formula	case	theory	vacuum work function [eV]
NaCl-type ScS(110)	10.9 Å thick	DFT-PBE	3.0